* clean W(110) vs. amorphous HfO2 with 6.7 OH/nm², initial uptake of tris(methylcyclopentadienyl)yttrium with no inhibitor, precursor pressure at the surface 10 Pa: transition-state theory on r²SCAN+rVV10 (no better than guessing on published processes) (remark: this method missed its lab check on sticking probabilities; first steps on ideal surfaces, not a film's selectivity; one patch of a glass that a learned potential made; this approach missed its lab check on selectivity; uptake on W(110) may be too high) log10(R_W(110)/R_HfO2) for uptake at 150 °C 0.0, log10(R_W(110)/R_HfO2) for uptake at 250 °C 0.0, log10(R_W(110)/R_HfO2) for uptake at 350 °C 0.0